First-principles data

Task: estimate the rev-vdW-DF2 result for Ti_Se in free-standing monolayer 2H-MoSe$_{2}$ (remark: not checked against measurements).
Answer: formation energy when neutral (from hcp Ti and solid Se) 2.47 eV

Q: What does HISS give for an N vacancy near the interface of a Si$_{3}$N$_{4}$ layer on the polar faces of GaN (3.9 Å into the GaN from interface 1, the Ga face, (0001), of GaN against Si3N4, total charge +1, reaction: the N vacancy + H2 → 2 H on its cations) (remark: one path at one site in one model; not checked against measurements)?
A: The energy barrier from the initial state to the transition state is 0.19 eV, the activation energy for the reverse reaction, E$_{a}$,r is 2.44 eV and the reaction energy, ΔE is -2.24 eV.

Task: estimate the LAK on r2SCAN geometries result for the 98 O atoms in In-Ga-Zn oxide (amorphous, 2:2:1 metal atomic ratio) (pristine structure from quench run 8) (remark: such values missed their lab check; a learned potential made the glass).
Answer: ¹⁷O C_Q magnitude averaged over all sites 3.77 MHz, mean absolute value of C_Q (e²qQ/h) for ¹⁷O at the 61 sites bound to 3 metal centres 4.58 MHz and mean absolute value of C_Q (e²qQ/h) for ¹⁷O at the 37 sites bound to 4 metal centres 2.43 MHz

Task: estimate the HISS result for a Si dangling bond (backed by three Si, a model of the Pb1 centre) near the interface of Si$_{4}$O$_{5}$N$_{2}$ on Si(001) (1.0 Å into the Si from interface 2, total charge 0, reaction: among the atoms of Si-F + H2O, a step that breaks Si-F and Si-O and forms Si-O and Si-F) (remark: one path at one site in one model; a more direct path may be much lower; not checked against measurements).
Answer: relative energy of the transition structure (zero: neutral passivated defect alone + gaseous H$_{2}$O) 2.35 eV